Within PBEsol on HSE06 geometries, a substitutional Re impurity at the Ti site in rutile titanium(IV) oxide (charge 0, spin 3/2, about D2h symmetry, nucleus: Ti with 6 O at 1.93 to 1.99 Å, 3.57 Å from the atom with the most spin, mean of 4 alike) (remark: hardly checked against measurements for such a metal; the orbital term is left out, and may be large) is found to have an axial component of the ⁴⁷Ti hyperfine tensor, (A∥ − a_iso)/2 of -0.31 MHz.
F on O's site next to Ti on Hf's site in HfO2 in Pca21 (charge +2, spin 1/2, on the O site with 3 Hf at a mean 2.10 Å, about C1 symmetry, nucleus: Ti with 6 O at 1.88 to 2.10 Å and 1 F at 2.47 Å, part of the defect, 2.1 Å from the atom with the most spin) was studied in DFT-HSE06 (remark: transition-metal guests' couplings missed their lab check; the electron may be partly the host's own; the orbital term is left out, and may be large), where its axial component of the ⁴⁷Ti hyperfine tensor, (A∥ − a_iso)/2 equals 0.24 MHz.
Within DFT-HSE06, a substitutional Ti impurity at the Al site neighboring a substitutional Y impurity at the Al site in aluminium nitride (charge -1, spin 1, about Cs symmetry, nucleus: Ti with 5 N at 2.04 to 2.69 Å, part of the defect and with the most spin) (remark: transition-metal guests' couplings missed their lab check; the orbital term is left out, and may be large) is found to have an axial component of the ⁴⁷Ti hyperfine tensor, (A∥ − a_iso)/2 of -5.42 MHz.